In the lab, Sr2Al2SiO7 (P-421m) shows a formation enthalpy of -941.83 kcal/mol (298 K). Within HSE06, Sr-gehlenite (Sr2Al2SiO7) (Cmm2, #35) is found to have a ΔHf of -3.2 eV atom⁻¹.
Ba2BN2Br (R-3m, #166) was studied in r2SCAN+rVV10, where its ΔHf equals -1.6 eV atom⁻¹.
CuZr3(P2O7)4 (P1, #1) was studied in PBE0, where its ΔHf equals -2.4 eV atom⁻¹.
Ba4As2Se (I-42d) (no spin) was studied in r2SCAN, where its ΔHf equals -1.7 eV atom⁻¹.
Ti4NiSi4 (Pnma) was studied in r2SCAN, where its ΔHf equals -0.7 eV atom⁻¹.
HfPt2Zn (Pmmn, #59) was studied in r2SCAN, where its ΔHf equals -1.0 eV atom⁻¹.
MgZnS2 (P-4m2, #115) was studied in r2SCAN+rVV10, where its ΔHf equals -1.3 eV atom⁻¹.
Ni7FeTa16O48 (C2/m, #12) was studied in r2SCAN+U, where its ΔHf equals -2.8 eV atom⁻¹.
bcc Tl (spin polarization neglected) was studied in r2SCAN+rVV10, where its ΔHf equals 0.0 eV atom⁻¹.
Within r2SCAN, Ba2SrPd (Immm, #71) is found to have a ΔHf of -0.4 eV atom⁻¹.
Within r2SCAN+rVV10, PrAsO3 (P2_1/m, #11) is found to have a ΔHf of -2.7 eV atom⁻¹.
NiAs2O6 (P-31m, #162) was studied in r2SCAN, where its ΔHf equals -1.3 eV atom⁻¹.